Computed values

1. As dangling bond (backed by two Ga) with added OH near the interface of Al2O3 on As-terminated GaAs(001), 0.7 Å into the GaAs from interface 1, the upper As-terminated (001) face of GaAs against Al2O3: r2SCAN meta-GGA (remark: one site in one model; the site was built around H, so may be tight; a lower structure may be missing; the passivant doesn't stay bonded at the defect; the defect moves or rebonds away from this site; not checked against measurements) passivation reaction energy (negative if exothermic) exchanging atoms with O2 molecules and H2 molecules (Fermi level at mid-gap of GaAs) -3.67 eV, passivation reaction energy (negative if exothermic) from H2O, releasing 1/2 H2 (Fermi level at mid-gap of GaAs) -1.18 eV
2. Si_2O≡Si• dangling bond with added OH, near the HfSiO$_4$/Si(001) interface, 0.7 Å into the Si from interface 1, the upper (001) face of Si against HfSiO4: r2SCAN meta-GGA (remark: one site in one model; the site was built around H, so may be tight; a lower structure may be missing; not checked against measurements) passivation reaction energy (negative if exothermic) exchanging atoms with O2 molecules and H2 molecules (Fermi level at mid-gap of Si) -4.57 eV, passivation reaction energy (negative if exothermic) from H2O, releasing 1/2 H2 (Fermi level at mid-gap of Si) -2.09 eV